Simulation summary

r²SCAN run on Sn3AuPd5 (P63/mcm, hexagonal), 5 GPa finished: density of electronic states g(E) within roughly 0.4 eV on either side of the Fermi level = 0.303 states/eV per atom
rev-vdW-DF2 run on VWTa2Se8 (P3m1, trigonal) (remark: doubtful) finished: density of electronic states g(E) within roughly 0.4 eV on either side of the Fermi level = 0.479 states/eV per atom, spin polarization around the Fermi energy = -7.49 %
r2SCAN+rVV10 run on Ni5Pt4Fe2Mn2 (Cm, monoclinic) finished: density of electronic states g(E) within roughly 0.4 eV on either side of the Fermi level = 0.580 states/eV per atom, spin polarization around the Fermi energy = -42.55 %, max. atomic spin moment m_s = 3.814 Bohr magnetons
DFT-LDA run on Ba2CuFeO3S (P4/nmm), -1.2% biaxial strain in the (100) plane finished: density of electronic states g(E) within roughly 0.4 eV on either side of the Fermi level = 0.399 states/eV per atom, spin polarization around the Fermi energy = -62.39 %, max. atomic spin moment m_s = 3.464 Bohr magnetons